Calculated properties

r²SCAN+rVV10 gives an N atom (in C8H25N4Sn; bonded to H, 2 C and Sn; donating an H bond to O) of reacted Sn(NMe2)4 (turned into C8H25N4Sn (with H from the slab, on Hf and O)) on hydroxylated monoclinic HfO2(001), with 7.6 bridging OH per nm² (coverage 0.95 per nm²) (remark: other products may be lower) a bond length d(N-H) of 1.05 angstrom, a bond length d(N-C) of 1.47 angstrom, a bond length d(N-Sn) of 2.26 angstrom, a H···O distance as donor D in D–H···O of 1.60 angstrom and a vertical distance above the highest heavy atom of the adsorbate-free surface of 1.8 angstrom.
r²SCAN+rVV10 gives the reaction O-H* + Si2Cl6 → O-SiCl3* + SiHCl3 (first ligand exchange; SiCl3 = trichlorosilyl) on a-SiO2 at a surface coverage of 4.1 OH/nm² (cell area 1.45 nm²) (remark: not checked against measurements; one patch of a glass that a learned potential made) an adsorption energy E_ads of the reactant (negative = exothermic) of -0.72 eV, a net energy change from isolated reactants to isolated products of -1.42 eV, a net energy change from isolated reactants to isolated products at the most favorable site examined of -1.56 eV, an energy change on going from infinitely separated reactants to surface-bound products, before any desorb of -2.05 eV and a desorption energy of the gas-phase product of 0.63 eV.